Computed values

crystal; space group; case; theory; remark; result
AlTaO4; Cmc21; +1.5% uniaxial strain along [001]; DFT (LDA); doubtful; hole effective mass (harmonic mean over directions) 1.380 mₑ
NaAgTe; P4/nmm; -; DFT-PBE; -; "hole effective mass (harmonic mean over directions) 0.175 mₑ; shear modulus (VRH average) 11.62 GPa; modulus of elasticity (Hill average) 30.79 GPa; second-order elastic constant C11 56.46 GPa; second-order elastic constant C12 8.67 GPa"